- p(2×2)-O/Ir(111) (0.25 ML, fcc hollow), C atom (in CH3AlCl; bonded to 3 H and Al, and to Ir of the surface) of reacted AlMe2Cl (split into CH3AlCl (on Ir and O) and CH3 (on O)), surface coverage 0.98 nm⁻²: RPBE ΔSCF on r²SCAN+rVV10 geometries (remark: its lab check passed, but had no case like this; other products may be lower) E$_B$(C 1s) (E$_F$ = 0, calibrated to one experimental line) 283.64 eV
- orthorhombic HfO$_2$ (Pca2$_1$, no. 29), interstitial O, charge +1, spin 1/2, about C1 symmetry, nucleus: O with 3 Hf at 2.04 to 2.17 Å, 2.43 Å from the atom with the most spin: r²SCAN on HSE06 geometries (remark: this charge is never the stable one; the electron may be partly the host's own; in a test radical the isotropic part was over 25% off the all-electron value) isotropic part of the ¹⁷O hyperfine tensor -9.19 MHz, ¹⁷O axial hyperfine parameter b with A∥ = a + 2b -11.5 MHz
- amorphous In$_2$O$_3$ (a-In$_2$O$_3$), H atom (neighbours In at 1.89 Å (which has 4 O), In at 1.92 Å (4 O); nearest O at 2.69 and 2.77 Å) at an O vacancy holding two H (charge 0; as two H on metals; the missing O was bonded to 4 In; nearest metals In at 2.1 Å, In at 2.4 Å, In at 2.7 Å, In at 2.8 Å and In at 3.5 Å): LAK on r²SCAN geometries (remark: such values missed their lab check, which had only other elements; a learned potential made the glass; includes a lasting rearrangement of the glass) electric quadrupole coupling constant C_Q of the ²H nucleus 0.051 MHz, electric field gradient asymmetry parameter 0.50
- gas-phase reaction Mo(C6H6)2 → Mo(C6H6) + C6H6: a collision-limit estimate on r²SCAN-D4//PBE0-D3(BJ) with Lindemann falloff (remark: not checked against measurements) decadic logarithm of the maximum rate coefficient in s⁻¹ at 300 °C in 100 Pa of N$_2$ -12.4
- Y/Ta co-substituted Pca2₁ HfO$_2$ (Y on 12.5% of cation sites, Ta on 12.5% of cation sites), unstressed, one Hf$_{24}$Y$_4$Ta$_4$O$_{64}$ SQS, uniform polarization inversion, SA-type oxygen displacement across the cation planes, Pbcm structure on the path: DFT (r2SCAN) (remark: the same calculation in r2SCAN+rVV10 missed its lab check; real films switch at far lower fields) intrinsic coercive field from max. dE/dP along the path, forward switching 18.0 MV/cm, intrinsic coercive field for backward switching, from the steepest slope of the energy path 18.5 MV/cm
- gaseous Si(NMe2)2(OH), name: bis(dimethylamido)(hydroxo)silicon: ωB97X-D3(BJ) centre-to-ligand Si–N distance 1.720 Å, R_Si–O 1.670 Å, N–Si–N valence angle 108 degrees, smallest angle subtended at silicon by its nitrogen and oxygen neighbours 103 degrees, maximum N–Si–O valence angle 116 degrees
- Si$_3$H$_8$* → SiH$_3$SiHSiH$_3$* + H* on the Si-terminated tetragonal WSi$_2$(112) surface: rev-vdW-DF2 (remark: this method missed its lab check) activation energy (E$_a$) relative to the adsorbed reactant state 0.31 eV, transition-state level on the energy profile, with the gas-phase reactant as zero -0.23 eV
- unfunctionalized (10-10) face of ZnO in the wurtzite structure, surface Zn atom (bonded to 3 O, and to N of the adsorbate; 0.2 Å above the adsorbate-free surface's top heavy atom) beside the adsorbed product of the step Hf(NMe2)3* → Hf(NMe2)2* + NMe2* (earlier: Hf(NMe2)4 dissociates at its bond to NMe2), surface coverage 0.75 nm⁻²: HSE06 ΔSCF on r²SCAN+rVV10 geometries (remark: its lab check passed, but had no case like this; the product may have lower forms) ΔBE(Zn 2p3/2) vs. the substrate peak 0.88 eV